Formula & Symmetry & Case & Theory & Remark & Result \\
\hline
the aqueous cleavage of the Ge-O bond of Ge(OH)3-OSiH3 (a cluster model of SiGe's oxide) by acid hydrolysis with H3O⁺ & - & 2 further explicit waters, etchant at 1 mol/L, associative path & PBE0-D3(BJ)/SMD//B3LYP-D4 & this method missed its lab check; probably too high, as the hydronium must stay beside the bond & Gibbs energy barrier at 25 °C (largest rise from the reactants or any minimum reached first) 58.4 kJ/mol; log10 of the Eyring rate per bond in s⁻¹ (25 °C, 1 mol/L of etchant) 2.6 \\
gaseous Ni(CO)2(NMe3) & - & name: dicarbonyl(trimethylamine)nickel & binary-encounter-Bethe (BEB) theory on Hartree-Fock orbitals with an ωB97M-V threshold & not checked against measurements; its ionization threshold is unsure & total electron-impact ionization cross section at 8 eV 0.147 Å²; total electron-impact ionization cross section at 10 eV 0.501 Å²; total electron-impact ionization cross section at 12 eV 0.896 Å²; total electron-impact ionization cross section at 15 eV 1.74 Å² \\
ZrB$_{2}$ & P6/mmm & sodium diffusion by exchange with a vacancy, Zr-site substitutional–vacancy pair, vacancy also on the Zr site & RPBE on r2SCAN geometries & not checked against measurements; a lower, disordered structure isn't counted; activation energies built on it missed their lab check & migration barrier (within the (001) plane) 4.79 eV; upper bound on the migration barrier (in all three dimensions) 7.93 eV; top of the highest hop in which the guest moves (above the lowest guest-vacancy pair) 1.90 eV \\
surface reaction SiHI$_{2}$_ad → SiI$_{2}$_ad + H_ad on Si-terminated Mo$_{3}$Si(110) in the presence of 5.9 coadsorbed O per nm² & - & 1.35 nm² surface supercell & harmonic transition-state theory on rev-vdW-DF2 & this method missed its lab check on clean surfaces' barriers; the layer rearranges into a higher form than its reference, and a lower one may exist & log10 of the forward rate constant in s⁻¹ (200 °C) 2.7; log10 of the forward rate constant in s⁻¹ (300 °C) 4.5; log10 of the forward rate constant in s⁻¹ (400 °C) 5.8 \\